Calculations on W23Re3GeAs (space group P4mm) with DFT (r2SCAN) yield a volume of 16 Å³ per atom.

With DFT (r2SCAN), we obtain for a (301) slab of Rb$_2$CuSbSe$_4$ (space group I-4) (remark: may be polar) a surface energy of 0.3 J/m².

Calculations on NiSiTe (space group R-3m) with DFT (r2SCAN) yield a magnetic moment of 0.0 μB per atom.

With revTPSS, we obtain for IrPtZn$_2$ (space group P4/mmm) a density of 15.86 g/cm³ and a states at Fermi level of 0.26 per eV per atom.

With DFT (r2SCAN), we obtain for ScB2C2 (space group Pbam) a volume of 9 Å³ per atom.

As measured, BaTa2O6 (orthorhombic) has a band gap of 4.1 eV. As measured, BaTa2O6 (tetragonal, P4/mbm) has a band gap of 3.8 eV. Calculations on BaTa$_2$O$_6$ (space group P4/mmm) with hybrid DFT (HSE06) yield a calculated least direct gap of 4.01 eV and a calculated band gap with spin-orbit coupling of 3.61 eV.

With r²SCAN+D4, we obtain for Zr$_2$Te$_2$I (space group P-3m1) a formation energy of -1.0 eV per atom.

With DFT (r2SCAN), we obtain for Ta$_2$ReGe (space group P4/nmm) a volume of 16 Å³ per atom.

Calculations on LiMn$_2$Si$_2$Te$_6$ (space group R3) with DFT (r2SCAN) yield a density of 5.15 g/cm³, an energy above competing phases of 31 meV/atom, a cohesive energy of 3.23 eV/atom and a states at Fermi level of 0.15 per eV per atom.

With DFT (r2SCAN), we obtain for YNi6Ge6 (space group P6/mmm) a magnetic moment of 0.0 μB per atom.

Calculations on TlCa$_5$Ge$_9$O$_{24}$ (space group P1) with DFT (r2SCAN) yield a calculated band gap of 0.7 eV.

Calculations on a (11-1) slab of NaSr$_3$SbO$_6$ (space group C2/c) with DFT (r2SCAN) yield a surface energy of 0.7 J/m².

With r²SCAN+rVV10, we obtain for Sn$_4$SbTe$_3$ (space group I4/mmm) a volume of 31 Å³ per atom.

Calculations on Mg17OsS18 (space group Pmmm) with the study of doping limits (r²SCAN+rVV10, against HSE06's band edges) yield a p-type doping limit above the valence-band top of -0.85 eV and a n-type doping limit below the conduction-band bottom of 2.55 eV.

Calculations on Ca3Ge2S2 (space group R-3m) with DFT (r2SCAN) yield a volume of 23 Å³ per atom.

With DFT (PBEsol), we obtain for the (221) surface of CaMgCu2Al2 (space group Cmmm) a work function of 3.7 eV.